Computed values

1. KCuThS3 [Cmcm]: r2SCAN, on the structure from HSEsol, of the electrons alone, at long wavelengths index of refraction computed with r²SCAN 2.280, r²SCAN-calculated refractive index anisotropy Δn 0.474
2. Na2S [Pnma]: r2SCAN, on the structure from r2SCAN, of the electrons alone, at long wavelengths index of refraction computed with r²SCAN 1.879, r²SCAN-calculated refractive index anisotropy Δn 0.010
3. Hg3IBr5 [Cc]: r2SCAN, on the structure from r2SCAN+rVV10, of the electrons alone index of refraction computed with r²SCAN 2.078, r²SCAN-calculated refractive index anisotropy Δn 0.269
4. MgZn2P2 [P42/nmc]: r2SCAN, on the structure from HSEsol, of the electrons alone, at long wavelengths index of refraction computed with r²SCAN 2.982, r²SCAN-calculated refractive index anisotropy Δn 0.002
5. Cu3ScS3 [P-31m]: r2SCAN, on the structure from HSE06, of the electrons alone, at long wavelengths index of refraction computed with r²SCAN 3.223, r²SCAN-calculated refractive index anisotropy Δn 0.235
6. LiAl(CN2)2 [C2/c]: r2SCAN, on the structure from r2SCAN+rVV10, of the electrons alone index of refraction computed with r²SCAN 1.866, r²SCAN-calculated refractive index anisotropy Δn 0.546
7. Sr6Lu17AgO32 [Pm]: r2SCAN, on the structure from HSE06, of the electrons alone, at long wavelengths index of refraction computed with r²SCAN 2.018, r²SCAN-calculated refractive index anisotropy Δn 0.056
8. Hf3GeO8 [Pca21]: r2SCAN, on the structure from HSE06, of the electrons alone, at long wavelengths index of refraction computed with r²SCAN 2.136, r²SCAN-calculated refractive index anisotropy Δn 0.051